clean Cu(111) surface, reaction Ru(tmm)(CO)3 → Ru(tmm)(CO)2* + CO* (Ru(tmm)(CO)3 = tricarbonyl(trimethylenemethane)ruthenium) at a full inhibitor layer of aniline (bound by aniline → C6H6N* + ½ H2; 5.4 per nm²), slab cell with a surface area of 1.48 nm² / r²SCAN+rVV10 (remark: a surface atom is drawn up, over an unknown barrier; an unconfirmed saddle) / length of the reacting Ru–C bond in the transition-state structure: 3.06 Å / length of the reacting C–Cu bond in the transition-state structure: 1.83 Å
gas-phase reaction ZnMe(NEt2) → ZnMe(NHEt) + C2H4 / r²SCAN-D4//PBE0-D3(BJ) (remark: not checked against measurements) / enthalpy of activation at 298 K (one step): 256.1 kJ/mol
CH3C(NH)NH2/Co(0001) / rev-vdW-DF2 / shortest C–Co bond length between adsorbate and surface: 2.01 Å / shortest N–Co bond length between adsorbate and surface: 1.97 Å / C–C bond length in the adsorbate: 1.51 Å / longest carbon-nitrogen bond length in the adsorbate: 1.46 Å
gaseous VH2, name: vanadium dihydride / ωB97M-V//ωB97X-D3(BJ) (remark: spin-contaminated) / weight of V-centered 3d orbitals in the vertical-ionization hole orbital: 98 % / RMS radius of the vertically ionized orbital: 0.9 Å
alpha-quartz silica in P3221, trigonal, Ge at the Si position, charge -1, spin 1/2, about C1 symmetry, nucleus: Ge with 4 O at 1.80 to 1.92 Å, part of the defect and with the most spin / r²SCAN on HSE06 geometries (remark: a lower, rearranged state exists; the isotropic part lacks core polarization) / isotropic component of the germanium-73 hyperfine tensor: -753 MHz / b(⁷³Ge) (hyperfine tensor with A∥ = a + 2b): -11.9 MHz
CH4 adsorbed on (10-11)-oriented ε-TaN terminated by nitrogen atoms / rev-vdW-DF2 (remark: this method missed its lab check) / E_ad (negative = bound): -0.44 eV
monoclinic HfO2 in P21/c, vacancy of O next to interstitial H, charge +1, at a 3-fold site of O, C1 symmetry / r2SCAN meta-GGA (remark: the H fills the vacancy) / ⟨d(H–Hf)⟩ over 2 Hf neighbors of the defect H: 2.136 Å / total spin magnetic moment: 0 Bohr magnetons
OH⁻-mediated Sn–O bond cleavage in the Sn(OH)3-OSi(OH)3 cluster model of tin silicate in aqueous solution, 3 more waters included explicitly, 1 mol dm⁻³ etchant, proceeds by hydrolysis / r²SCAN-D4/SMD//B3LYP-D4 (remark: this method missed its lab check; includes the metal's uptake of water; the metal may hold too few waters; forms with a further bridge, which can be much lower, were left out) / free energy of the pre-reaction complex with respect to the isolated reactants at 25 °C: -108.3 kJ/mol / free energy of the product complex with respect to the isolated reactants at 25 °C: -90.6 kJ/mol
H at an interstitial site in amorphous In-Ga oxide (In:Ga = 1:1 at. ratio), charge state q = +1, hydroxyl with r(O–In) = 2.13, 2.13 Å and r(H···O) = 1.79 Å to the next O / r2SCAN meta-GGA (remark: a learned potential made the glass; this method's wavenumbers just missed their lab check) / O-H stretching mode frequency (harmonic): 3381 cm⁻¹ / R_O-H: 0.982 Å / Q_B(H): 0.63 e
CH3C(C)CH3 adsorbed on Ir(111) / RPBE//rev-vdW-DF2 (remark: the same calculation in rev-vdW-DF2 missed its lab check) / energy of formation from CH4(g) and H2(g): 3.60 eV
gaseous aniline / ωB97X-D3(BJ) / Hirshfeld charge of the NH2 group: 0.04 e / Hirshfeld atomic charge of the C with no bonds to H: 0.03 e / lowest CH Hirshfeld group charge: -0.03 e / most positive Hirshfeld charge on a single CH group: 0.00 e
rock salt Al0.67Sc0.33N with Be on 18.8% of the cation sites and compensating vacancies on 6.25% of the N sites, stress-free, one quasi-random Al23Sc16Be9N45 cell / DFT-LDA (remark: not checked against measurements) / a: 4.181 Å